DFT results

gaseous MeCN, name: acetonitrile by binary-encounter-Bethe (BEB) theory on Hartree-Fock orbitals with an ωB97M-V threshold (remark: not checked against measurements) => electron-impact total ionization cross section (TICS) at 15 eV 0.410 Å², electron-impact total ionization cross section (TICS) at 20 eV 1.50 Å², electron-impact total ionization cross section (TICS) at 30 eV 3.45 Å², electron-impact total ionization cross section (TICS) at 50 eV 5.24 Å², electron-impact total ionization cross section (TICS) at 70 eV 5.73 Å², electron-impact total ionization cross section (TICS) at 100 eV 5.71 Å²
gaseous OsF6, name: osmium hexafluoride by binary-encounter-Bethe (BEB) theory on Hartree-Fock orbitals with an ωB97M-V threshold (remark: not checked against measurements; its ionization threshold is unsure; Hartree-Fock's electronic state may differ from DFT's) => electron-impact total ionization cross section (TICS) at 15 eV 0.0857 Å², electron-impact total ionization cross section (TICS) at 20 eV 0.426 Å², electron-impact total ionization cross section (TICS) at 30 eV 2.90 Å², electron-impact total ionization cross section (TICS) at 50 eV 6.18 Å², electron-impact total ionization cross section (TICS) at 70 eV 7.76 Å², electron-impact total ionization cross section (TICS) at 100 eV 8.70 Å²
gaseous [LiF]2, name: lithium fluoride dimer by binary-encounter-Bethe (BEB) theory on Hartree-Fock orbitals with an ωB97M-V threshold (remark: not checked against measurements; its ionization threshold is unsure) => electron-impact total ionization cross section (TICS) at 15 eV 0.303 Å², electron-impact total ionization cross section (TICS) at 20 eV 1.31 Å², electron-impact total ionization cross section (TICS) at 30 eV 2.79 Å², electron-impact total ionization cross section (TICS) at 50 eV 4.18 Å², electron-impact total ionization cross section (TICS) at 70 eV 4.72 Å², electron-impact total ionization cross section (TICS) at 100 eV 4.93 Å²
gaseous W(CF3)F5, name: pentafluoro(trifluoromethyl)tungsten by binary-encounter-Bethe (BEB) theory on Hartree-Fock orbitals with an ωB97M-V threshold (remark: not checked against measurements; its ionization threshold is unsure; Hartree-Fock's electronic state may differ from DFT's) => electron-impact total ionization cross section (TICS) at 15 eV 0.142 Å², electron-impact total ionization cross section (TICS) at 20 eV 0.574 Å², electron-impact total ionization cross section (TICS) at 30 eV 3.82 Å², electron-impact total ionization cross section (TICS) at 50 eV 8.12 Å², electron-impact total ionization cross section (TICS) at 70 eV 10.2 Å², electron-impact total ionization cross section (TICS) at 100 eV 11.4 Å²
gaseous NbOF3, name: trifluorooxoniobium by binary-encounter-Bethe (BEB) theory on Hartree-Fock orbitals with an ωB97M-V threshold (remark: not checked against measurements; Hartree-Fock's electronic state may differ from DFT's) => electron-impact total ionization cross section (TICS) at 15 eV 0.180 Å², electron-impact total ionization cross section (TICS) at 20 eV 0.924 Å², electron-impact total ionization cross section (TICS) at 30 eV 3.19 Å², electron-impact total ionization cross section (TICS) at 50 eV 5.64 Å², electron-impact total ionization cross section (TICS) at 70 eV 6.77 Å², electron-impact total ionization cross section (TICS) at 100 eV 7.35 Å²
gaseous MnO3, name: manganese trioxide by binary-encounter-Bethe (BEB) theory on Hartree-Fock orbitals with an ωB97M-V threshold (remark: not checked against measurements; its ionization threshold is unsure; Hartree-Fock's electronic state may differ from DFT's) => electron-impact total ionization cross section (TICS) at 15 eV 0.160 Å², electron-impact total ionization cross section (TICS) at 20 eV 0.950 Å², electron-impact total ionization cross section (TICS) at 30 eV 2.76 Å², electron-impact total ionization cross section (TICS) at 50 eV 4.76 Å², electron-impact total ionization cross section (TICS) at 70 eV 5.60 Å², electron-impact total ionization cross section (TICS) at 100 eV 6.01 Å²
gaseous CF3O, name: trifluoromethoxy radical by binary-encounter-Bethe (BEB) theory on Hartree-Fock orbitals with an ωB97M-V threshold (remark: not checked against measurements) => electron-impact total ionization cross section (TICS) at 15 eV 0.0236 Å², electron-impact total ionization cross section (TICS) at 20 eV 0.251 Å², electron-impact total ionization cross section (TICS) at 30 eV 1.67 Å², electron-impact total ionization cross section (TICS) at 50 eV 3.64 Å², electron-impact total ionization cross section (TICS) at 70 eV 4.60 Å², electron-impact total ionization cross section (TICS) at 100 eV 5.15 Å²
gaseous InF3, name: indium trifluoride by binary-encounter-Bethe (BEB) theory on Hartree-Fock orbitals with an ωB97M-V threshold (remark: not checked against measurements) => electron-impact total ionization cross section (TICS) at 15 eV 0.0549 Å², electron-impact total ionization cross section (TICS) at 20 eV 0.774 Å², electron-impact total ionization cross section (TICS) at 30 eV 2.53 Å², electron-impact total ionization cross section (TICS) at 50 eV 4.76 Å², electron-impact total ionization cross section (TICS) at 70 eV 5.80 Å², electron-impact total ionization cross section (TICS) at 100 eV 6.36 Å²
gaseous B(CF3)Cl2, name: dichloro(trifluoromethyl)borane by binary-encounter-Bethe (BEB) theory on Hartree-Fock orbitals with an ωB97M-V threshold (remark: not checked against measurements) => electron-impact total ionization cross section (TICS) at 15 eV 0.470 Å², electron-impact total ionization cross section (TICS) at 20 eV 2.20 Å², electron-impact total ionization cross section (TICS) at 30 eV 5.72 Å², electron-impact total ionization cross section (TICS) at 50 eV 9.35 Å², electron-impact total ionization cross section (TICS) at 70 eV 10.6 Å², electron-impact total ionization cross section (TICS) at 100 eV 10.9 Å²
gaseous CF3CHFCF3, name: 1,1,1,2,3,3,3-heptafluoropropane by binary-encounter-Bethe (BEB) theory on Hartree-Fock orbitals with an ωB97M-V threshold (remark: not checked against measurements; its ionization threshold is unsure) => electron-impact total ionization cross section (TICS) at 15 eV 0.0547 Å², electron-impact total ionization cross section (TICS) at 20 eV 0.500 Å², electron-impact total ionization cross section (TICS) at 30 eV 3.35 Å², electron-impact total ionization cross section (TICS) at 50 eV 7.36 Å², electron-impact total ionization cross section (TICS) at 70 eV 9.30 Å², electron-impact total ionization cross section (TICS) at 100 eV 10.4 Å²
gaseous C2F6, name: hexafluoroethane by binary-encounter-Bethe (BEB) theory on Hartree-Fock orbitals with an ωB97M-V threshold (remark: not checked against measurements; its ionization threshold is unsure) => electron-impact total ionization cross section (TICS) at 15 eV 0.0285 Å², electron-impact total ionization cross section (TICS) at 20 eV 0.283 Å², electron-impact total ionization cross section (TICS) at 30 eV 2.37 Å², electron-impact total ionization cross section (TICS) at 50 eV 5.43 Å², electron-impact total ionization cross section (TICS) at 70 eV 6.96 Å², electron-impact total ionization cross section (TICS) at 100 eV 7.87 Å²
gaseous CrO3, name: chromium trioxide by binary-encounter-Bethe (BEB) theory on Hartree-Fock orbitals with an ωB97M-V threshold (remark: not checked against measurements; its ionization threshold is unsure; Hartree-Fock's electronic state may differ from DFT's) => electron-impact total ionization cross section (TICS) at 15 eV 0.236 Å², electron-impact total ionization cross section (TICS) at 20 eV 1.30 Å², electron-impact total ionization cross section (TICS) at 30 eV 3.33 Å², electron-impact total ionization cross section (TICS) at 50 eV 5.40 Å², electron-impact total ionization cross section (TICS) at 70 eV 6.21 Å², electron-impact total ionization cross section (TICS) at 100 eV 6.56 Å²